Simulation summary

Within rev-vdW-DF2, Al2B4N5P [P3m1] (at 1.5 GPa) is found to have an average volume per atom of 11.3 Å³/atom. rhombohedral ordered MgGe0.5Si0.5O3 [R3, No. 146] was studied in r²SCAN, where its C33 equals 340.5 GPa, its C44 equals 98.98 GPa, its Poisson's ratio (Voigt–Reuss–Hill average) equals 0.250, its polycrystalline P-wave velocity equals 9.012 km s⁻¹, its polycrystalline shear wave velocity equals 5.205 km s⁻¹ and its Debye temperature from elastic constants equals 820.4 K.